DFT results

We ran r2SCAN+D3(BJ) on the neutral V_S defect (site 1 of 3) in Hf2S6Sn (#164) (36-atom supercell) and found that its average outward relaxation of the first-neighbor shell around the defect is 0.068 Å and its maximum change in position of a host atom is 0.069 Å.
We ran DFT-PBEsol on the neutral V_Pb defect (site 2 of 3) in O9Pb3SnTi2 (#6) (30-atom supercell) and found that its average outward relaxation of the first-neighbor shell around the defect is 0.214 Å and its maximum change in position of a host atom is 0.584 Å.
We ran DFT-r2SCAN on the neutral Sn_Ga defect in AlGaMn2Sn2 (#99) (24-atom supercell) and found that its average outward relaxation of the first-neighbor shell around the defect is 0.076 Å and its maximum change in position of a host atom is 0.152 Å.
We ran PBE+D3(BJ) on the neutral V_Mo defect in MoS3SeTa (#156) (24-atom supercell) and found that its average outward relaxation of the first-neighbor shell around the defect is -0.007 Å and its maximum change in position of a host atom is 0.112 Å.
We ran DFT-r2SCAN on the neutral V_O defect in O2Sn (#154) (27-atom supercell) and found that its average outward relaxation of the first-neighbor shell around the defect is -0.257 Å and its maximum change in position of a host atom is 0.361 Å.
When the neutral Br_Cl defect (site 2 of 2) in BrCl4Li5 (#139) (50-atom supercell) is calculated with DFT-PBEsol, the average outward relaxation of the first-neighbor shell around the defect is 0.080 Å and the maximum change in position of a host atom is 0.094 Å.
We ran DFT-r2SCAN on the neutral V_Sb defect in NaO2Sb (#15) (32-atom supercell) and found that its average outward relaxation of the first-neighbor shell around the defect is 0.581 Å and its maximum change in position of a host atom is 1.236 Å.
We ran DFT-PBEsol on the neutral V_B defect in BN (#36) (32-atom supercell at -3% (10-10) epitaxial strain) and found that its average outward relaxation of the first-neighbor shell around the defect is 0.103 Å and its maximum change in position of a host atom is 0.142 Å.